First-principles data

- t-Se, (11-20) biaxial strain, ε = +1.2%: PBE+D3 energy difference ΔE with respect to the unstrained lattice 0.998 meV atom⁻¹, ⟨σ∥⟩ (tension positive) 0.730 GPa
- hcp Rh: GGA-PBE a-axis lattice constant 2.724 angstrom, c-axis lattice parameter 4.385 angstrom, calculated density 12.13 g/cm³, mean distance to the closest neighbouring atom 2.698 angstrom, minimum first-shell coordination distance d_min of Rh 2.698 angstrom, longest Rh–neighbour distance in the first coordination sphere 2.724 angstrom [observed: Rh (Fm-3m): density 12.41 g/cm³ (at STP)]
- Se3 Te1 Ti1 Zr1 (P21/m, no. 11): rev-vdW-DF2 mean atomic volume 24 Å^3/atom
- SiCO4 (P63mc): GGA-PBE calculated minimum direct band gap 5.761 eV
- Mg1 O6 Re1 Sr2 (Fm-3m, no. 225), under 10 GPa: GGA-PBE a-axis lattice constant 7.801 angstrom, calculated density 6.739 g/cm³, mean distance to the closest neighbouring atom 2.090 angstrom, minimum first-shell coordination distance d_min of Re 1.913 angstrom, longest Re–neighbour distance in the first coordination sphere 1.913 angstrom, relative volume change -6.308 %
- Ir1 Ru6 (P-3m1, no. 164): SevenNet-0 (machine-learned potential) (remark: without LO-TO splitting) highest-frequency Γ mode without LO–TO splitting 244 cm⁻¹
- CdZn3SeTe3 (P3m1): Stillinger-Weber (force field) elastic stiffness constant C44 21.32 GPa, isotropic Poisson ratio (VRH) 0.318, isotropic aggregate VP 3.813 km/s, shear sound speed (polycrystalline) 1.968 km/s, θD from elastic constants 215.8 K
- Nb1 Ni1 Si4 (F222, no. 22), under 6 GPa: GGA-PBE a-axis lattice constant 4.559 angstrom, cell length b 7.949 angstrom, c-axis lattice parameter 8.860 angstrom, calculated density 5.459 g/cm³, mean distance to the closest neighbouring atom 2.572 angstrom, minimum first-shell coordination distance d_min of Si 2.565 angstrom